DFT results

crystal & case & functional & length of the Si–C bond to the leaving group [Å] & magnitude of the unstable-mode frequency [cm-1] & length of the forming Si–F bond [Å] & angle between the incoming and leaving groups at the reaction center [°] \\
\hline
first transition state in the aqueous cleavage of the Si-C bond of SiF3-C(SiH3)3 (a cluster model of SiC or SiCO) by HF & 3 further explicit waters, etchant at 1 mol/L, associative path; at this point: Si-F forms and H transfer & B3LYP-D4/C-PCM & 1.832 & 144 & 2.474 & 83 \\